Computed values

BaAgI3 (#12), neutral Ba-site vacancy (VBa), 30-atom supercell, referenced to the pure elements | r²SCAN (remark: doubtful: it includes the strain energy of another functional's geometry) | E_f: 7.10 eV